Q: What does DFT-HSE06 give for an arsenic–chlorine defect pair (As(Si)–Cl(C)) in 4H-SiC (at h-C and h-Si lattice sites, total magnetization 0 μB for q = 0 and 1 μB for q = -1) (remark: depends on the cell's size; such values missed their lab check)?
A: The relaxation energy in charge state 0, from the equilibrium geometry of charge state -1 is 0.63 eV, the Huang–Rhys factor on the q = 0 potential energy surface, starting from the q = -1 structure is 11, the effective vibrational energy ħΩ of the charge 0 state along the 0/-1 configuration coordinate is 53 meV, the relaxation energy in charge state -1, from the equilibrium geometry of charge state 0 is 0.41 eV, the Huang–Rhys factor on the q = -1 potential energy surface, starting from the q = 0 structure is 7.9 and the effective vibrational energy ħΩ of the charge -1 state along the 0/-1 configuration coordinate is 45 meV.

Task: estimate the HSE06 on r²SCAN geometries result for an O atom (of a hydroxyl; neighbours In at 2.16 Å (which has 6 O), In at 2.30 Å (5 O), In at 2.37 Å (6 O); H at 0.979 Å; 0.98 Å from the defect) at interstitial H (charge +1; as a hydroxyl; nearest metals In at 2.5 Å, In at 2.5 Å, In at 2.6 Å, In at 3.1 Å and Ga at 3.3 Å) in a-InGaZnO (In:Ga:Zn = 3:2:1) (remark: such values missed their lab check; a learned potential made the glass).
Answer: ¹⁷O quadrupolar coupling constant C_Q -5.05 MHz and EFG asymmetry parameter η 0.27

Q: What does HSE06 ΔSCF on r²SCAN+rVV10 geometries give for a C atom (in C2H6N; bonded to 3 H and N; one of 2 alike) of the adsorbed product of the step Zr(NMe2)4 → Zr(NMe2)3* + NMe2* on clean wurtzite ZnO(10-10) (coverage = 0.75/nm2) (remark: not checked against measurements; the product may have lower forms)?
A: The C 1s BE shift relative to the average over 8 C atoms with 3 H and one N neighbor in free Zr(NMe2)4 molecules is -0.70 eV.

Task: estimate the r²SCAN on HSE06 geometries result for gold substituting for germanium in rutile GeO2 (P42/mnm) (charge -1, spin 1, about D2h symmetry, nucleus: Au with 6 O at 2.07 to 2.08 Å, part of the defect and with the most spin).
Answer: integrated spin magnetization in the atom's Voronoi volume 1.001 electrons